First-principles data

Q: What does PBEsol give for an atomically thin sheet of PtZrSSe3 (biaxial in-plane strain ε = +1.5%) (remark: doubtful)?
A: The ionization potential is 5.54 eV.